BiBr6Cr (space group C2, no. 5); rVV10; orientationally averaged effective hole mass (harmonic average): 2.310 m_e; maximum local spin moment: 2.864 Bohr magnetons
Ca3PbS4 (space group Cmmm, no. 65); PBEsol; orientationally averaged effective hole mass (harmonic average): 0.646 m_e
S2Sb2Se (space group R-3m, no. 166); HSEsol (remark: doubtful); orientationally averaged effective hole mass (harmonic average): 0.789 m_e
C4H4GaI3N2 (space group P-1, no. 2), biaxial ε∥ = -2.4%, (010) plane; rVV10 (remark: doubtful); orientationally averaged effective hole mass (harmonic average): 1.444 m_e
Mn4Si7 (space group P-4c2, no. 116), +1.6% strain along the [001] axis, no transverse cell relaxation; TM; orientationally averaged effective hole mass (harmonic average): 2.066 m_e; strain energy: 3.445 meV atom⁻¹; uniaxial tensile stress (negative in compression): 6.172 GPa
CrFrTe2 (space group R-3m, no. 166); TASK (remark: doubtful); orientationally averaged effective hole mass (harmonic average): 0.613 m_e
BiK2Mg2Sb (space group P4mm, no. 99); PBEsol; orientationally averaged effective hole mass (harmonic average): 0.482 m_e; shear modulus (VRH average): 14.52 GPa; modulus of elasticity (Hill average): 36.08 GPa; elastic stiffness coefficient c11: 54.01 GPa; elastic stiffness coefficient c12: 7.21 GPa
BiMg2N4Sb (space group Pmn21, no. 31); r2SCAN (remark: doubtful); orientationally averaged effective hole mass (harmonic average): 0.918 m_e
AlBGa2N4 (space group P-6m2, no. 187); r2SCAN; orientationally averaged effective hole mass (harmonic average): 0.450 m_e
Cd2N3Ta (space group C2/m, no. 12), [100] axis strained uniaxially by +2.4%; HSE06 (remark: doubtful); orientationally averaged effective hole mass (harmonic average): 0.660 m_e
Cs2I5Sc (space group P4/mmm, no. 123), +1.5% strain along the [001] axis, no transverse cell relaxation; HSE06 (remark: doubtful); orientationally averaged effective hole mass (harmonic average): 0.943 m_e
C8H14O4 (space group P1, no. 1), pressurized to 1 GPa; r2SCAN+D3(BJ); orientationally averaged effective hole mass (harmonic average): 3.159 m_e
germanium diselenide (space group I-42d, no. 122), pressurized to 6 GPa; PBEsol; orientationally averaged effective hole mass (harmonic average): 0.245 m_e
C10H6Se2 (space group P-1, no. 2), pressurized to 0.5 GPa; rVV10; orientationally averaged effective hole mass (harmonic average): 1.737 m_e
ordered AgAl0.5Ga0.5Se2 (space group I-4, no. 82); PBEsol; orientationally averaged effective hole mass (harmonic average): 0.221 m_e; shear modulus (VRH average): 18.44 GPa; modulus of elasticity (Hill average): 50.28 GPa; elastic stiffness coefficient c11: 80.00 GPa; elastic stiffness coefficient c12: 54.37 GPa
silicon diselenide (space group P-3m1, no. 164), biaxial ε∥ = +2.25%, (0001) plane; r2SCAN+D3(BJ); orientationally averaged effective hole mass (harmonic average): 0.881 m_e; strain energy: 13.12 meV atom⁻¹; average in-plane normal stress (+ tensile, − compressive): 4.162 GPa
C32H22Br2O2 (space group P-1, no. 2), pressurized to 2 GPa; SCAN (remark: doubtful); orientationally averaged effective hole mass (harmonic average): 1.094 m_e
BeCd2SeTe2 (space group Cm, no. 8); r2SCAN; orientationally averaged effective hole mass (harmonic average): 0.293 m_e
ordered In0.25Sc0.75N (space group Imm2, no. 44), at the lattice parameters of GaSc3N4; r2SCAN; orientationally averaged effective hole mass (harmonic average): 0.557 m_e; shear modulus (VRH average): 58.11 GPa; modulus of elasticity (Hill average): 159.9 GPa; ν_VRH: 0.376; longitudinal wave speed cL in a polycrystal: 7.710 km s⁻¹
ordered Ta0.5Nb0.5I3Br (space group C2, no. 5); SG4 (remark: doubtful: the gap is so narrow that the bands may be inverted); orientationally averaged effective hole mass (harmonic average): 0.758 m_e
C28H10F8Te4 (space group P21/c); optB88-vdW (remark: doubtful); orientationally averaged effective hole mass (harmonic average): 1.934 m_e
BaAlBO3F2 (space group P63/m); PBEsol (remark: doubtful); orientationally averaged effective hole mass (harmonic average): 4.450 m_e
Na2YSbTe4 (space group P2/m); PBEsol; orientationally averaged effective hole mass (harmonic average): 0.293 m_e; shear modulus (VRH average): 18.20 GPa; modulus of elasticity (Hill average): 45.77 GPa; ν_VRH: 0.257; longitudinal wave speed cL in a polycrystal: 3.286 km s⁻¹
Ba2YNbO6 (space group Fm-3m), +2.4% biaxial strain in the (001) plane; r2SCAN (remark: doubtful); orientationally averaged effective hole mass (harmonic average): 1.506 m_e